According to optB88-vdW, a neutral calcium-site vacancy in Ca2ZnSn (space group P4/mmm) (32 atoms per supercell) has a density of states within about 0.4 eV of the Fermi level of 0.399 states/eV per atom.

At the HSE level, the HgInPSe (11-20) surface (space group R3m) (slab thickness = 6.3 Å) shows a computed smallest direct gap of 1.721 eV.

According to rev-vdW-DF2, Ag2Au2As3PO8 (space group Pm) has a computed band gap of 0.16 eV.

According to r²SCAN, the Sr2As (100) surface (space group I4/mmm) (slab thickness = 11.9 Å) has a mean distance to the nearest neighbour of 3.185 Å, a distance between the film's outermost nuclei of 10.75 Å and a shortest distance between two atoms of 2.961 Å.